Formula, System, Theory, Remark, "Infrared intensity (per cell, field normal to the surface) [km/mol]"
α-cristobalite SiO2(101) with a single-silanol density of 4.9 nm⁻², "band of the torsion of OH bonded to Hf (the lower in wavenumber of 2 such; one mode per cell) at the reacting site before the step O-Hf(C5H5)(OH)2* + H2O → O-Hf(OH)3* + CpH (earlier: HfCp(NMe2)3 binds at O-H and loses NMe2 as HNMe2, then H2O replaces the grafted group's NMe2 with OH, releasing HNMe2 (twice)), cell area 1.6 nm²", DFT-PBEsol, "not checked against measurements; less sure, as it couples to atoms that were held", 31